Calculated properties

Pd3PtS4 in Fmmm by PET-OMAD-S (machine-learned potential) → formation energy per atom -0.4 eV atom⁻¹
Sc2ZrN3 in I4/mmm by r²SCAN → formation energy per atom -2.2 eV atom⁻¹
HfNb3PtIn in P1 by rMS-RPBEl (remark: doubtful: it includes the strain energy of another functional's geometry) → formation energy per atom -0.3 eV atom⁻¹
ZnSiO3 (zinc metasilicate) in Amm2 by GGA-PBEsol → formation energy per atom -2.2 eV atom⁻¹; vs experimental value: ZnSiO3 (phase not stated): formation enthalpy -1260 kJ/mol (298 K)
TiCuAl in Imma by HSE → formation energy per atom -0.4 eV atom⁻¹
211 MAX phase Ta2AlC by GGA-PBEsol → formation energy per atom -0.6 eV atom⁻¹
Cu2ZrSe3 in C2/m by PET-OMAD-S+D3(BJ) (machine-learned potential) → formation energy per atom -0.7 eV atom⁻¹
RbTlS in R3m by r²SCAN → formation energy per atom -0.9 eV atom⁻¹